DFT results

Calculations on Ag6NbVO8 (C2) with DFT-PBEsol yield a hole mass (harmonic mean over directions) of 1.303 m_e and an energy of mixing from Ag3VO4 and Ag3NbO4 in the C2/c structure of 0.835 meV/atom.
With DFT-PBEsol, we obtain for PbSi3C4 (P3m1) a hole mass (harmonic mean over directions) of 0.586 m_e, a shear modulus (Hill average) of 130.6 GPa, a Young's modulus (Hill average) of 315.2 GPa, an elastic constant C11 of 371.0 GPa and an elastic constant C12 of 94.72 GPa.
Calculations on InGa2AsSb2 (P3m1) with DFT (LDA) yield a density of states within about 0.4 eV of the Fermi level of 0.097 states/eV per atom.
With DFT-r2SCAN, we obtain for barium at the thorium position in ThAu (Cmcm) (site fraction 1/12) a substitution energy of 0.6 eV.
Calculations on the (11-20) surface of Ga3Al2Sb5 (R3m) (film thickness 8.7 Å) with PET-OMat-S+D3(BJ) (machine-learned potential) yield a surface energy of 0.7 J/m2.
With DFT-PBEsol, we obtain for Ba2SrSi6N2O12 (P3) a hole mass (harmonic mean over directions) of 1.979 m_e and an energy of mixing from Ba3Si6N2O12 and Sr3Si6N2O12 in the P-3 structure of 1.855 meV/atom.
With PET-MAD-S 1.6 (machine-learned potential), we obtain for the (100) surface of Hf4AgCu (C2/m) (film thickness 11.3 Å) a surface energy of 2.7 J/m2.
With DFT-PBEsol, we obtain for the (100) surface of Cr3GeN (P-42_1m) (film thickness 10.6 Å) (remark: doubtful) a theoretical band gap of 0.0 eV.
With DFT-r2SCAN, we obtain for the (11-20) surface of MgSnN2 (R3m) (film thickness 8.4 Å) an ionization potential of 5.1 eV.
With DFT-PBEsol, we obtain for the (001) surface of B11 ZrAg (P4/nmm) (film thickness 6.5 Å) a surface energy of 2.6 J/m2.
With DFT-PBE, we obtain for the (110) surface of TiSiO4 (I4_1md) (film thickness 6.6 Å) an ionization potential of 7.7 eV.
Calculations on gallium at the aluminum position (site 3 of 4) in TiMoAl4 (Amm2) (site fraction 1/24) with DFT-r2SCAN yield a substitution energy of 0.1 eV.